First-principles data

## Zr5Fe4Co (P4/mmm), (110) facet, 8.9 Å film
HSE06 results
remark: doubtful: it includes the strain energy of another functional's geometry
specific surface energy: 1.76 J m⁻²

## Sr2Au (Pnnm), (001) facet, 6.7 Å film
MS-PBEl results
remark: doubtful: it includes the strain energy of another functional's geometry
specific surface energy: 0.50 J m⁻²